DFT results

[PBEsol] KSiO2H in Cmcm (remark: without LO-TO splitting): maximum zone-center phonon frequency (no LO-TO splitting) = 2109 1/cm
[PET-MAD-S 1.6 (machine-learned potential)] BiF6In in R-3 (remark: without LO-TO splitting): maximum zone-center phonon frequency (no LO-TO splitting) = 539 1/cm
[PBEsol] ordered LiTaSe0.5Te1.5 in P3m1 (remark: without LO-TO splitting): maximum zone-center phonon frequency (no LO-TO splitting) = 361 1/cm
[PET-OMAD-S+D3(BJ) (machine-learned potential)] MgHgCdS3 in P3m1 (remark: without LO-TO splitting): maximum zone-center phonon frequency (no LO-TO splitting) = 361 1/cm